Simulation summary

amorphous Zr0.73Hf0.19Si0.08O2 by r²SCAN+rVV10 (remark: a learned potential made the glass; this method failed its lab check; its conductivities tend to be low) → vibrational thermal conductivity at 100 K in the Allen–Feldman model 0.456 W m⁻¹ K⁻¹, vibrational thermal conductivity at 150 K in the Allen–Feldman model 0.649 W m⁻¹ K⁻¹, vibrational thermal conductivity at 200 K in the Allen–Feldman model 0.787 W m⁻¹ K⁻¹, vibrational thermal conductivity at 250 K in the Allen–Feldman model 0.884 W m⁻¹ K⁻¹, vibrational thermal conductivity at 400 K in the Allen–Feldman model 1.04 W m⁻¹ K⁻¹, vibrational thermal conductivity at 500 K in the Allen–Feldman model 1.08 W m⁻¹ K⁻¹
amorphous SiO2-GeO2-SrO (33 mol% GeO2 and 15 mol% SrO, balance SiO2) by r²SCAN with HSE06's shift (remark: a learned potential made the glass) → computed Eg (Tauc) 5.387 eV, real part of the refractive index at 633 nm 1.570
amorphous Ga0.3Se0.7 by r²SCAN+rVV10 (remark: a learned potential made the glass; this method failed its lab check; its conductivities tend to be low) → Allen–Feldman thermal conductivity κAF at room temperature 0.174 W m⁻¹ K⁻¹, coefficient of thermal diffusivity at room temperature 0.122 mm²/s
amorphous Ge40Sb29Se31 by r²SCAN+rVV10 (remark: a learned potential made the glass) → cv (harmonic, 500 K) 0.276 J/(g K), cv (harmonic, 600 K) 0.278 J/(g K)